r2SCAN+SOC gives the Rh2YB2C (1 0 0) surface (space group I4/mmm, tetragonal) (film thickness 5.6 Å) a WF of 4.25 eV.
PET-OMat-S (machine-learned potential) predicts that I substituting for S (site 1 of 2) in Sc8P3S4O (space group R-3m) (1 in 8) has a substitution energy of 2.04 eV.